[DFT-LDA] FSSr (space group C2/m, no. 12): formation energy per atom = -2.88 eV/atom
[DFT-LDA] RbHgInF6 (space group P312) (remark: doubtful: it includes the strain energy of another functional's geometry): formation energy per atom = -2.36 eV/atom
[DFT-LDA] Ge5SSe2Te2 (space group R-3m, no. 166) (remark: doubtful: it includes the strain energy of another functional's geometry): formation energy per atom = -0.18 eV/atom
[vdW-DF-C09] Ba2ClInO3 (space group P4/nmm, no. 129): formation energy per atom = -2.62 eV/atom
[LAK] GaNi2Pd (space group P4/mmm, no. 123) (remark: doubtful: it includes the strain energy of another functional's geometry): formation energy per atom = -0.21 eV/atom
[GGA-PBEsol] MoNb2P5Ta2 (space group P-6m2, no. 187): formation energy per atom = -0.99 eV/atom
[DFT-LDA] Br4K2Pb (space group C2/m, no. 12): formation energy per atom = -1.63 eV/atom
[HSE] TaPd2 (space group Immm): formation energy per atom = -0.58 eV/atom
[rVV10] PbPtS6Zr (space group P3m1, no. 156): formation energy per atom = -0.74 eV/atom
[GGA-PBEsol] Ba6Cu2AuBi3 (space group Immm): formation energy per atom = -0.61 eV/atom
[rVV10] Se4Sn3Te2 (space group P-3m1, no. 164): formation energy per atom = -0.21 eV/atom
[DFT-LDA] gallium niobate (space group C2/m, no. 12): formation energy per atom = -2.71 eV/atom
[SevenNet-0+D3(BJ) (machine-learned potential)] Te3SeO8 (space group Pm) (remark: doubtful: it relaxed to a cell whose proportions differ from the given one's by over 8%): formation energy per atom = -1.00 eV/atom
[GGA-PBEsol] Al2In2Sb5Tl (space group Imm2, no. 44): formation energy per atom = -0.03 eV/atom
[r²SCAN] FeGeLa3 (space group P4mm, no. 99): formation energy per atom = -0.22 eV/atom
[HSE] Sr2AgCuS4 (space group C2/m): formation energy per atom = -1.12 eV/atom
[r²SCAN] S3SeTiW (space group P3m1, no. 156) (remark: doubtful: it includes the strain energy of another functional's geometry): formation energy per atom = -1.03 eV/atom
[DFT-LDA] Al2BaGa2O8Sr (space group P-3, no. 147): formation energy per atom = -3.00 eV/atom
[DFT-LDA] BaHfO6PbZr (space group Cm, no. 8) (remark: doubtful: it includes the strain energy of another functional's geometry): formation energy per atom = -3.31 eV/atom
[optPBE-vdW] Ag2CdSiS4 (space group I-42m): formation energy per atom = -0.54 eV/atom
[DFT-LDA] CdZrIrNi (space group F-43m): formation energy per atom = -0.40 eV/atom
[BLYP] F6NbV (space group I4/mmm, no. 139): formation energy per atom = -3.08 eV/atom
[revTPSS] MoS2Se2Sn (space group P3m1, no. 156) (remark: doubtful: it includes the strain energy of another functional's geometry): formation energy per atom = -0.38 eV/atom
[r2SCAN+D3(BJ)-ATM+SOC] GeSnZr4 (space group Imma, no. 74): formation energy per atom = -0.63 eV/atom
[optB88-vdW] CuLaPdY (space group Amm2, no. 38): formation energy per atom = -0.58 eV/atom
[GGA-PBEsol] In2Ga5N7 (space group R3m): formation energy per atom = -0.35 eV/atom
[r²SCAN] MoRu5Si4 (space group P4/mmm): formation energy per atom = -0.55 eV/atom
[DFT-LDA] BInNP (space group Pmc2_1, no. 26): formation energy per atom = -0.24 eV/atom
[BEEF-vdW] InNi6Ta (space group P4/mmm, no. 123): formation energy per atom = -0.25 eV/atom
[PBEsol+D3(BJ)] HInS2 (space group R3m, no. 160): formation energy per atom = -0.60 eV/atom
[r²SCAN] AgAuMg2 (space group I-4m2, no. 119): formation energy per atom = -0.38 eV/atom
[HSE] CsCuGe2 (space group P4_2/mmc, no. 131): formation energy per atom = 0.38 eV/atom